crystal; case; method; remark; result
β-Si₃N₄(0001) terminated with 6.0 OH and 6.0 NH groups per nm²; reaction O-H* + Hf(NMe2)4 → O-Hf(NMe2)3* + HNMe2 (first ligand exchange), 1.50 nm² supercell; rev-vdW-DF2//r²SCAN+rVV10; not checked against measurements; "adsorption energy prior to reaction, negative for binding -0.67 eV; ΔE_rxn from the separated reactants to the separated products -1.42 eV; energy of the adsorbed products relative to the separated reactants, before desorption -1.73 eV; ΔE_des of the gaseous product 0.31 eV"
Ga dangling bond (backed by two As and one O) with added H near the interface of Al2O3 on cation-terminated In0.5Ga0.5As(001); 0.4 Å into In₀.₅Ga₀.₅As from interface 1 (cation-terminated top (001) face of In₀.₅Ga₀.₅As, in contact with Al₂O₃); DFT-r2SCAN; "one site in one model; a lower structure may be missing; not checked against measurements"; defect passivation energy with a reservoir of H₂ molecules and a mid-gap Fermi level in In₀.₅Ga₀.₅As (negative for an exothermic reaction) -0.31 eV
added Y atom in a-Si₄O₅N₂; charge state 0, averaged over cells; DD-PBE0 on r²SCAN geometries; "not checked against measurements; a learned potential made the glass; charge or spin leaves the guest in some cells; a lower path may be missing"; overall barrier to travel 10 Å from the most stable position 3.48 eV
a-Ga₂O₃; "Ga atom (bonded to 4 O; 2.95 Å from the defect) at an O vacancy holding one H (charge -1; as H on metal; the missing O was bonded to 3 Ga; nearest metals Ga at 1.7 Å, Ga at 1.8 Å, Ga at 2.5 Å, Ga at 3.0 Å and Ga at 3.7 Å)"; HSE06 on r²SCAN geometries; "such values missed their lab check; a learned potential made the glass; metals trap two of the electrons, and in HSE06 such forms are almost never as stable as charge +1"; ⁷¹Ga C_Q 34.1 MHz